| Formula | Symmetry | Functional | Remark | Result |
|---|---|---|---|---|
| Al7BN8 | Cm | r2SCAN | signs depend on the cell's orientation | SHG coefficient d12 -0.14 pm/V; SHG coefficient d13 0.12 pm/V |
| triclinic Mn(CO₃)(O₂) | P1, No. 1 | r2SCAN+U+rVV10 | - | minimum O–O interatomic distance 1.22 Å; closest C–O contact distance 1.26 Å; closest Mn–O contact distance 2.10 Å |